DFT results

- Mg3Ga (P-6m2), (11-20) surface, 7.9 Å film: LDA (remark: doubtful) N(E) within ~0.2 eV of E_F 0.393 states/eV per atom
- NpSe (Fm-3m), (110) surface, 8.0 Å film: LDA+SOC N(E) within ~0.2 eV of E_F 3.274 states/eV per atom, highest spin magnetic moment among all atomic sites 3.607 Bohr magnetons, largest magnitude of the atomic orbital moment μ_L 3.876 Bohr magnetons